Calculated properties

Within RPBE//rev-vdW-DF2, AlH₂(acetylacetonate) adsorbed on Al/Ru-terminated RuAl(110) (acac: acetylacetonate) (remark: the same calculation in rev-vdW-DF2 missed its lab check) is found to have an adsorption energy (negative if bound) of -2.87 eV and a formation energy (against Al(s), CH4(g), H2O(g) and H2(g)) of 2.31 eV.

Within PBEsol on r2SCAN+rVV10 geometries, a free-standing (001) film of 2 cation layers cut from tetragonal (P42/nmc) Hf0.5Zr0.5O2 (indexed on a 3.6 × 3.6 × 5.2 Å cell, Hf and Zr in alternate planes, with 2 H2O taken up on each face per 26 Å² cell) (remark: not checked against measurements; it may have no barrier to the lower form; only metastable) is found to have an energy relative to the bulk monoclinic (P21/c) phase and free H2O at 0 K of 17.9 meV per cation.

Within r2SCAN, interstitial H next to interstitial O in hexagonal La2O3 [P-3m1] (charge +1, at a 6-fold site of O, C1 symmetry, local vibrational mode: the highest of 4, mainly a stretch of O-H) (remark: the neighbours' giving way would lower it by roughly 3%) is found to have an anharmonic fundamental wavenumber (along this mode alone) of 3273 cm-1, an anharmonic first-overtone wavenumber of 6271 cm-1, an anharmonic fundamental wavenumber (with D in place of H) of 2438 cm-1, an anharmonic H/D wavenumber ratio of 1.343 and an anharmonic change of the wavenumber (from the harmonic one) of -7.0 %.

A calcium–copper defect pair (Ca_Al–Cuᵢ) in α-aluminum(III) oxide [No. 167] (defect charge +1, electron spin 1/2, point symmetry ~C1) was studied in DD-PBE0 on HSE06 geometries, where its net spin on all the Al atoms equals -0.01 electrons, its net spin on all the Ca atoms equals 0.00 electrons, its net spin on all the Cu atoms equals 0.73 electrons and its net spin on all the O atoms equals 0.27 electrons.

fluorine interstitial in the subsurface region of NiSi₂(111) (Si-terminated) (fluorine overlayer of 5.9 atoms/nm² (3 per cell), most loosely bound atom at its most stable interstitial site 2.58–5.16 Å deep, others left adsorbed) was studied in rev-vdW-DF2, where its height of F above the clean surface's top atoms equals -5.46 Å, its distance from F to the nearest Si equals 2.30 Å, its distance from F to the nearest Ni equals 2.73 Å, its distance from F to the nearest other F of the layer equals 7.61 Å and its Bader charge of F equals -0.90 e.

A phosphorus interstitial in cubic zinc monosulfide was studied in HSE06 (remark: a lower state may be missing; a further charge may be stable; this method missed its lab check), where its highest stable charge equals 3 e and its lowest stable charge equals -1 e.

Within r2SCAN + harmonic transition-state theory, interstitial helium (Heᵢ) diffusion in Ni₃Al (trinickel aluminide) [No. 221] (remark: not checked against measurements; run without spin, though r2SCAN would give the crystal moments; most of the impurity would be trapped at vacancies, so a measured diffusivity would be lower) is found to have a log10 of the diffusivity in m²/s (100 °C) of -15.2, a log10 of the diffusivity in m²/s (400 °C) of -11.0, a log10 of the diffusivity in m²/s (800 °C) of -9.0, an activation energy of diffusion (Arrhenius slope at 400 °C) of 0.70 eV and a log10 of the diffusion prefactor D0 in m²/s (400 °C) of -5.8.

Within HSE06 on r2SCAN geometries, the recoil ejection of Si(CH3) from the surface of α-cristobalite SiO2(101) with 4.9 Si-CH3 per nm² (surface-normal impulse toward the vacuum on all of Si(CH₃), linked to the slab by 3 Si–O bonds, its Si located 2.42 Å below the uppermost atom, 1.63 nm² cell at 0 K) (remark: not checked against measurements) is found to have a frozen-atom removal energy (to take neutral Si(CH3) far away with every atom frozen) of 16.14 eV.

Within ωB97M-V/C-PCM//B3LYP-D4, OH⁻-mediated Mo–O bond scission in the MoO₃ model cluster MoO₂(OH)-OMoO₂OH in water (hydrolysis reaction, 4 additional explicit waters, etchant concentration 1 mol/L) (remark: this method missed its lab check; includes the metal's uptake of water; the metal may hold too few waters; forms with a further bridge, which can be much lower, were left out) is found to have a Gibbs energy of the reactant complex relative to the separated reactants (25 °C) of -111.5 kJ/mol, a Gibbs energy of the transition state relative to the separated reactants (Mo-O breaks, 25 °C) of -88.7 kJ/mol and a Gibbs energy of the product complex relative to the separated reactants (25 °C) of -93.8 kJ/mol.

Within r2SCAN+rVV10, the reaction AlCl3(g) → AlCl2* + Cl* (dissociative adsorption) at the two atoms of one dimer (bare Ge and bare Ge) on 2×1-reconstructed Ge(001), otherwise H-terminated (surface cell area 2.56 nm²) is found to have a zero-point correction to the adsorption energy before reaction of 0.03 eV and a zero-point correction to the reaction energy (from the separated reactants to the product) of 0.02 eV.

the prereaction adduct in the vapor-phase silylation MoF₅ + SiH₂Cl₂ → Mo(SiHCl₂)F₄ + HF (in the doublet electronic state) was studied in ωB97X-D3(BJ), where its Mo-F distance (bond that the reaction breaks) equals 1.90 Å, its Mo-F Mayer bond order (bond that the reaction breaks) equals 0.78, its H-Si distance (bond that the reaction breaks) equals 1.47 Å, its H-Si Mayer bond order (bond that the reaction breaks) equals 0.95, its Mo-Si distance (bond that the reaction forms) equals 3.61 Å and its Mo-Si Mayer bond order (bond that the reaction forms) equals 0.00.

Within r2SCAN + T-matrix and Boltzmann transport, a tin-for-antimony substitution in zinc blende gallium(III) antimonide [No. 216] (charge -1, defect conc. 1E20 cm-3, w/o free-carrier scattering) (remark: this method missed its lab check on dopants that give free carriers) is found to have a mean phonon-defect scattering rate from the mass change alone (0.5 THz) of 3.6e-05 ns⁻¹, a mean phonon-defect scattering rate from the mass change alone (1 THz) of 0.00082 ns⁻¹, a mean phonon-defect scattering rate from the mass change alone (1.5 THz) of 0.012 ns⁻¹, a mean phonon-defect scattering rate from the mass change alone (2 THz) of 0.032 ns⁻¹ and a mean phonon-defect scattering rate from the mass change alone (3 THz) of 0.0082 ns⁻¹.

Within r2SCAN+rVV10, Sc- and P-codoped o-Hf₀.₅Zr₀.₅O₂ (Pca2₁), Sc at 9.38% and P at 9.38% of the cation sublattice (zero stress, single Hf₁₃Zr₁₃Sc₃P₃O₆₄ SQS, homogeneous polarization switching via Pbcm, O ions crossing the cation planes) is found to have a mean travel of the anions relative to the cations of 0.836 Å and an effective charge of an anion over its travel of -2.07 e.

Within HISS, substitutional aluminum (Al_Hf) near the interface in an amorphous HfO₂-on-SiO₂ stack, both layers amorphous (0.2 Å deep in the a-HfO₂ layer measured from interface 2, bonded to 7 O) (remark: one site in one model; not converged with the cell's size; the same calculation in HSE06 missed its lab check) is found to have a transition level above valence band of amorphous HfO2 (0/-1) of 1.16 eV.

Within optB88-vdW//rev-vdW-DF2, the reaction Al(CH₃CH(CH₂)CH₃)3* + CuI* → Al(CH₃CH(CH₂)CH₃)3I* + Cu* on Al/Cu-terminated θ-CuAl₂(101) (remark: this method puts whole depositions too far uphill) is found to have a reaction energy (each species adsorbed separately) of 0.12 eV.

Within r2SCAN, Ge on Si's site near the interface of SiO2 on Si0.75Ge0.25(110) strained to Si (0.6 Å into the amorphous SiO2 from interface 1, at a site bonded to 4 O) (remark: one site in one model; shallow levels aren't counted) is found to have a stable charge across the gap of Si0.75Ge0.25 of 0.00 e.

antiparallel bilayer CdCl₂ sliding from AbC AcB to AbC BaC stacking (stacking notation starts at the bottom, capitals mark anions) was studied in LDA (remark: not checked against measurements), where its energy of a shear domain wall (Frenkel-Kontorova model) equals 0.392 eV/nm, its energy of a tensile domain wall (Frenkel-Kontorova model) equals 0.670 eV/nm and its width of a tensile domain wall (Frenkel-Kontorova model) equals 4.93 nm.

Within PBEsol at r2SCAN's lattice, a beryllium–silicon defect pair (Be_Ga–Si_Ga) in wurtzite gallium mononitride (charge 0, Cs symmetry, local vibrational mode: the 2nd highest of 9, mainly a stretch of N-Si) (remark: may lie within the host's longitudinal optical band) is found to have a harmonic wavenumber of 750 cm-1.

the surface reaction HCOOH(ad) → HCOO(ad) + H(ad) on ethylbenzene-modified Ru(10-15) (1.8 molecules nm⁻²) (1.69 nm² cell, PhEt: ethylbenzene) was studied in r2SCAN+rVV10//rev-vdW-DF2 (remark: the same calculation in rev-vdW-DF2 missed its lab check on clean surfaces' barriers; an adsorbed state may be short-lived), where its activation barrier from the adsorbed reactant equals 0.58 eV.

Within HSE06, N on O's site near the interface of SiO2 on Si(001) (1.3 Å deep in the a-SiO₂ layer measured from interface 2, bonded to 2 Si) (remark: one site in one model) is found to have a net spin moment (charge state +1) of 0.00 μB, a length of the N atom's shortest bond, to Si (charge state +1) of 1.669 Å and an intrinsic atomic orbital (IAO) charge of the N atom (charge state +1) of -1.03 e.

Within rev-vdW-DF2, SiH₃ coadsorbed with a pre-existing acetylacetonate adlayer (2.6 acac per nm²) on a Co/Si-terminated CoSi(100) slab (1.56 nm² cell, acac: acetylacetonate) is found to have a net Bader charge on the adsorbate of 0.05 e, a work function change on adsorption of -0.09 eV and a highest harmonic wavenumber of the adsorbate of 2123 cm-1.

Within HSE06-D3(BJ)//r2SCAN+rVV10, the etch step *TiF + *O + HF(g) + HF(g) → *TiF-F + *O-H + HF(g), where F is shared with Ti (HF splitting its H-F bond over TiF and O, with a second HF as the proton's relay) on anatase-phase TiO₂(101) after fluorination, with 5.2 nm⁻² terminal F and 5.2 nm⁻² bridging F (at a site with one Ti that starts bonded to O at 1.86, O at 1.93, O at 1.93, O at 1.96, O at 2.00 and F at 1.98 Å, 1.16 nm² cell) (remark: not checked against measurements) is found to have an activation barrier (from the adsorbed state) of 1.21 eV, a transition-state energy (relative to the separated reactants) of 0.63 eV, a reverse barrier (from the adsorbed products) of 0.21 eV and an overall barrier (largest rise from any state to a later one, desorption included) of 1.30 eV.

Gallium impurity atoms dissolved in V₂N (divanadium nitride) [No. 162] (Δμ_i ≤ 0 and vacancy E_f ≥ 0 as the only bounds on the rich limits, no limits from other compounds) was studied in optB86b-vdW on r2SCAN geometries (remark: not checked against measurements), where its equilibrium activation energy of diffusion as an interstitial, from its most stable site (V-rich) equals 3.77 eV and its equilibrium activation energy of diffusion as an interstitial, from its most stable site (N-rich) equals 5.41 eV.

gaseous Cr(CO)2 (name: dicarbonylchromium) was studied in B2GP-PLYP-D3(BJ)//ωB97X-D3(BJ) (remark: this method's mean absolute error is over its lab check's limit; a ground state's spin is unsure), where its adiabatic electron affinity equals 0.73 eV.